Crystal  Space group  Case  Method  Vacancy-mediated H migration barrier (MLIP) [eV]  ML-potential V_H diffusion barrier E<sub>mig</sub> for transport in all three directions [eV]
LiH  Fm-3m  ion: H, by: vacancy  the learned potential PET-MAD (on structures that it relaxed and DFT didn't)  0.61  0.61
B2 CsH  -  ion: H, by: vacancy  the learned potential PET-MAD (on structures that it relaxed and DFT didn't)  0.35  0.35